First-principles data

We ran TASK on r²SCAN geometries on the intrinsic SF on (111) in cubic aluminum arsenide [F-43m] (under 3% compressive strain along the plane's normal, counting the work against that constant stress, repeated every 45 Å) (remark: not checked against measurements; a shift away from the gap comes only from the repetition) and found that its theoretical band gap reduction is -0.036 eV, its valence band edge shift with respect to the perfect crystal is -0.001 eV and its CBM shift relative to the perfect crystal is 0.035 eV.